First-principles data

Q: What does ωB97X-D3(BJ) give for gaseous ZnMe(OEt) (name: ethoxo(methyl)zinc)?
A: The Zn Hirshfeld charge is 0.53 e, the total Hirshfeld charge of the methyl group is -0.20 e and the q_Hirshfeld(OEt) is -0.34 e.

Task: estimate the ωB97X-D3(BJ) result for gaseous ZnMe(StBu) (name: (tert-butanethiolato)(methyl)zinc).
Answer: Zn Hirshfeld charge 0.45 e, total Hirshfeld charge of the methyl group -0.21 e and Hirshfeld charge on the tert-butanethiolato ligand -0.24 e

Task: estimate the ωB97X-D3(BJ) result for gaseous ZnI2 (name: zinc diiodide).
Answer: Zn Hirshfeld charge 0.42 e and Hirshfeld charge on each I atom -0.21 e

Q: What does ωB97X-D3(BJ) give for gaseous ZnEt⁺ (singlet, cation of: ethylzinc)?
A: The Zn Hirshfeld charge is 0.80 e and the Hirshfeld (stockholder) charge of the coordinated ethyl group is 0.21 e.

Task: estimate the ωB97X-D3(BJ) result for gaseous ZnS⁻ (doublet, anion of: zinc monosulfide).
Answer: Zn Hirshfeld charge -0.17 e, S Hirshfeld charge -0.83 e, spin population (Hirshfeld) of the zinc atom 0.74 and spin population (Hirshfeld) of the sulfur atom 0.26

Task: estimate the ωB97X-D3(BJ) result for gaseous ZnEt (name: ethylzinc).
Answer: Zn Hirshfeld charge 0.20 e, Hirshfeld (stockholder) charge of the coordinated ethyl group -0.20 e, spin population (Hirshfeld) of the zinc atom 0.71 and spin population (Hirshfeld) of the ethyl fragment 0.29

Q: What does ωB97X-D3(BJ) give for gaseous ZnCl2(AsH3) (name: (arsine)dichlorozinc)?
A: The Zn Hirshfeld charge is 0.43 e, the Hirshfeld charge on each Cl atom is -0.34 e and the Hirshfeld charge on the arsine ligand is 0.26 e.

Q: What does ωB97X-D3(BJ) give for gaseous ZnCpCl (name: chloro(cyclopentadienyl)zinc)?
A: The Zn Hirshfeld charge is 0.52 e, the Cp ligand charge (Hirshfeld) is -0.19 e and the Cl Hirshfeld charge is -0.33 e.

Q: What does ωB97X-D3(BJ) give for gaseous ZnCl⁺ (singlet, cation of: zinc monochloride)?
A: The Zn Hirshfeld charge is 1.06 e and the Cl Hirshfeld charge is -0.06 e.

Q: What does ωB97X-D3(BJ) give for gaseous ZnMe(dmp) (name: (3-dimethylaminopropyl)(methyl)zinc)?
A: The Zn Hirshfeld charge is 0.41 e, the total Hirshfeld charge of the methyl group is -0.28 e and the Hirshfeld charge on the 3-dimethylaminopropyl ligand is -0.12 e.

Task: estimate the ωB97X-D3(BJ) result for gaseous ZnCl (name: zinc monochloride).
Answer: Zn Hirshfeld charge 0.33 e, Cl Hirshfeld charge -0.33 e, spin population (Hirshfeld) of the zinc atom 0.86 and spin population (Hirshfeld) of the chlorine atom 0.14

Task: estimate the ωB97X-D3(BJ) result for gaseous ZnCl2(NCMe)⁻ (doublet, in loosely held pieces, anion of: (acetonitrile)dichlorozinc).
Answer: Zn Hirshfeld charge 0.06 e, Hirshfeld charge on each Cl atom -0.46 e, spin population (Hirshfeld) of the zinc atom 0.81 and per-atom Cl Hirshfeld spin population 0.10

Task: estimate the ωB97X-D3(BJ) result for gaseous ZnMe(CF3)⁻ (doublet, anion of: methyl(trifluoromethyl)zinc).
Answer: Zn Hirshfeld charge -0.03 e, total Hirshfeld charge of the methyl group -0.41 e, q_Hirshfeld(CF3) -0.56 e, spin population (Hirshfeld) of the zinc atom 0.75, net Hirshfeld spin population (α − β) on Me 0.14 and Hirshfeld spin population of the trifluoromethyl group 0.11

Task: estimate the ωB97X-D3(BJ) result for gaseous ZnCl(OAc)⁻ (doublet, anion of: (acetato)chlorozinc).
Answer: Zn Hirshfeld charge 0.09 e, Cl Hirshfeld charge -0.51 e, Hirshfeld charge on the acetato ligand -0.58 e, spin population (Hirshfeld) of the zinc atom 0.81, spin population (Hirshfeld) of the chlorine atom 0.08 and Hirshfeld spin population on the acetato ligand 0.10

Q: What does ωB97X-D3(BJ) give for gaseous ZnBrI⁺ (doublet, cation of: bromoiodozinc)?
A: The Zn Hirshfeld charge is 0.59 e, the Br Hirshfeld charge is -0.10 e, the I Hirshfeld charge is 0.51 e, the spin population (Hirshfeld) of the zinc atom is 0.02, the spin population (Hirshfeld) of the bromine atom is 0.01 and the spin population (Hirshfeld) of the iodine atom is 0.97.

Task: estimate the ωB97X-D3(BJ) result for gaseous Zn(OSiH3) (name: (siloxo)zinc).
Answer: Zn Hirshfeld charge 0.41 e, Hirshfeld charge on the siloxo ligand -0.41 e, spin population (Hirshfeld) of the zinc atom 0.90 and Hirshfeld spin population on the siloxo ligand 0.10

Q: What does ωB97X-D3(BJ) give for gaseous ZnS (name: zinc monosulfide)?
A: The Zn Hirshfeld charge is 0.47 e and the S Hirshfeld charge is -0.47 e.

Task: estimate the ωB97X-D3(BJ) result for gaseous Zn(NMe2)⁺ (triplet, cation of: (dimethylamido)zinc).
Answer: Zn Hirshfeld charge 0.59 e, net charge on the dimethylamino ligand from Hirshfeld population analysis 0.41 e, spin population (Hirshfeld) of the zinc atom 0.89 and Hirshfeld spin on the dimethylamide ligand 1.11

Task: estimate the ωB97X-D3(BJ) result for gaseous ZnCl(OAc)⁺ (doublet, rearranged, cation of: (acetato)chlorozinc).
Answer: Zn Hirshfeld charge 0.74 e, Cl Hirshfeld charge -0.17 e, spin population (Hirshfeld) of the zinc atom 0.00 and spin population (Hirshfeld) of the chlorine atom 0.00

Q: What does ωB97X-D3(BJ) give for gaseous ZnCl(OMe) (name: chloro(methoxo)zinc)?
A: The Zn Hirshfeld charge is 0.61 e, the Cl Hirshfeld charge is -0.29 e and the charge on the MeO ligand from Hirshfeld population analysis is -0.32 e.

Q: What does ωB97X-D3(BJ) give for gaseous ZnH(NiPr2)⁺ (doublet, cation of: (diisopropylamido)hydridozinc)?
A: The Zn Hirshfeld charge is 0.55 e, the Hirshfeld charge of the lone H atom attached to the central Zn atom is -0.10 e, the Hirshfeld charge on the diisopropylamido ligand is 0.55 e, the spin population (Hirshfeld) of the zinc atom is 0.04, the Hirshfeld spin population ρ_spin of the single-atom H substituent on the central Zn is -0.01 and the Hirshfeld spin population on the diisopropylamido ligand is 0.96.

Task: estimate the ωB97X-D3(BJ) result for gaseous ZnMe(dmae) (name: (2-dimethylaminoethoxo)(methyl)zinc).
Answer: Zn Hirshfeld charge 0.47 e, total Hirshfeld charge of the methyl group -0.25 e and Hirshfeld charge on the 2-dimethylaminoethoxo ligand -0.22 e

Q: What does ωB97X-D3(BJ) give for gaseous ZnMe(nPr)⁺ (doublet, cation of: methyl(propyl)zinc)?
A: The Zn Hirshfeld charge is 0.62 e, the total Hirshfeld charge of the methyl group is 0.02 e, the Hirshfeld charge on the propyl ligand is 0.36 e, the spin population (Hirshfeld) of the zinc atom is 0.10, the net Hirshfeld spin population (α − β) on Me is 0.21 and the Hirshfeld spin population on the propyl ligand is 0.69.

Q: What does ωB97X-D3(BJ) give for gaseous Zn(SMe)⁺ (singlet, cation of: (methanethiolato)zinc)?
A: The Zn Hirshfeld charge is 0.86 e and the Hirshfeld charge on the methanethiolato ligand is 0.14 e.

Q: What does ωB97X-D3(BJ) give for gaseous Zn(MeCp) (name: (methylcyclopentadienyl)zinc)?
A: The Zn Hirshfeld charge is 0.24 e, the Hirshfeld charge q(MeCp) is -0.24 e, the spin population (Hirshfeld) of the zinc atom is 0.89 and the MeCp spin population (Hirshfeld) is 0.11.

Q: What does ωB97X-D3(BJ) give for gaseous ZnCl(StBu)⁻ (doublet, anion of: (tert-butanethiolato)chlorozinc)?
A: The Zn Hirshfeld charge is 0.01 e, the Cl Hirshfeld charge is -0.47 e, the Hirshfeld charge on the tert-butanethiolato ligand is -0.54 e, the spin population (Hirshfeld) of the zinc atom is 0.79, the spin population (Hirshfeld) of the chlorine atom is 0.08 and the Hirshfeld spin population on the tert-butanethiolato ligand is 0.13.

Q: What does ωB97X-D3(BJ) give for gaseous ZnCl2(NCMe) (name: (acetonitrile)dichlorozinc)?
A: The Zn Hirshfeld charge is 0.49 e, the Hirshfeld charge on each Cl atom is -0.36 e and the Hirshfeld charge on the acetonitrile ligand is 0.23 e.

Task: estimate the ωB97X-D3(BJ) result for gaseous ZnCl(OH)⁻ (doublet, anion of: chloro(hydroxo)zinc).
Answer: Zn Hirshfeld charge 0.01 e, Cl Hirshfeld charge -0.55 e, sum of Hirshfeld atomic charges over the OH ligand -0.46 e, spin population (Hirshfeld) of the zinc atom 0.84, spin population (Hirshfeld) of the chlorine atom 0.09 and Hirshfeld N_α − N_β for the hydroxo ligand 0.08

Q: What does ωB97X-D3(BJ) give for gaseous ZnEtI⁺ (doublet, cation of: ethyliodozinc)?
A: The Zn Hirshfeld charge is 0.61 e, the Hirshfeld (stockholder) charge of the coordinated ethyl group is 0.39 e, the I Hirshfeld charge is 0.00 e, the spin population (Hirshfeld) of the zinc atom is 0.16, the spin population (Hirshfeld) of the ethyl fragment is 0.73 and the spin population (Hirshfeld) of the iodine atom is 0.12.

Q: What does ωB97X-D3(BJ) give for gaseous Zn(OAc)2⁻ (doublet, anion of: bis(acetato)zinc)?
A: The Zn Hirshfeld charge is 0.17 e, the least positive Hirshfeld charge on one acetato ligand is -0.59 e, the most positive Hirshfeld charge on one acetato ligand is -0.58 e, the spin population (Hirshfeld) of the zinc atom is 0.82 and the Hirshfeld spin population on each acetato ligand is 0.09.

Task: estimate the ωB97X-D3(BJ) result for gaseous ZnEt(NHMe)⁺ (doublet, cation of: ethyl(methylamido)zinc).
Answer: Zn Hirshfeld charge 0.64 e, Hirshfeld (stockholder) charge of the coordinated ethyl group -0.05 e, Hirshfeld charge on the methylamido ligand 0.41 e, spin population (Hirshfeld) of the zinc atom 0.04, spin population (Hirshfeld) of the ethyl fragment -0.01 and Hirshfeld spin population on the methylamido ligand 0.96

Task: estimate the ωB97X-D3(BJ) result for gaseous ZnH(SH)⁻ (doublet, anion of: hydrido(sulfanyl)zinc).
Answer: Zn Hirshfeld charge -0.22 e, Hirshfeld charge of the lone H atom attached to the central Zn atom -0.26 e, Hirshfeld charge of the sulfanyl group -0.52 e, spin population (Hirshfeld) of the zinc atom 0.79, Hirshfeld spin population ρ_spin of the single-atom H substituent on the central Zn 0.10 and Hirshfeld spin population on the sulfanyl ligand 0.12